According to r2SCAN+rVV10//rev-vdW-DF2, the reaction MoCp2Cl2* → MoCp2Cl* + Cl* on Mo(110) precovered with 11.4 Si per nm² (in-plane cell area 1.75 nm²) (remark: the same calculation in rev-vdW-DF2 missed its lab check on clean surfaces' barriers; the surface itself rearranges) has an activation energy from the adsorbed reactant of 0.30 eV.
According to transition-state theory with Eckart tunneling on ωB97M-V//ωB97X-D3(BJ), SiH2(CH2CH3)(N(CH3)2) + Zn(C2H5)2 → SiH(CH2CH3)2(N(CH3)2) + ZnH(C2H5) (gas phase, ligand exchange) (remark: not checked against measurements) has a log10 of the per-collision reaction probability at 100 °C in the high-pressure limit of -19.0, a log10 of the per-collision reaction probability at 200 °C in the high-pressure limit of -16.6, a log10 of the per-collision reaction probability at 300 °C in the high-pressure limit of -15.0 and a log10 of the per-collision reaction probability at 400 °C in the high-pressure limit of -13.8.
According to r2SCAN+rVV10, a C atom (bonded to 3 H and C; one of 2 alike) of intact adsorbed AlMe2(OiPr) on Si(100)-(2×1):F with F–Si–Si–F dimers (coverage 0.85 × 10¹⁴ cm⁻²) (remark: at best metastable, as a reacted form is lower) has a C–H bond length of 1.09 angstrom, a C–C bond length of 1.51 angstrom and a Δz above the uppermost heavy atom of the adsorbate-free surface of 1.5 angstrom.
According to harmonic transition-state theory on rev-vdW-DF2, the AlHBr2* → AlHBr* + Br* step on Al-terminated D0₂₃-ZrAl3(110) (remark: this method missed its lab check on barriers) has a log10(k_f/s⁻¹) at 200 °C of 10.0, a log10(k_f/s⁻¹) at 300 °C of 10.4, a log10(k_f/s⁻¹) at 400 °C of 10.8, a base-10 logarithm of the per-site reverse rate constant in s⁻¹ at 300 °C and unit coverages of 11.4 and a reactive sticking coefficient at 300 °C (log10) of 0.0.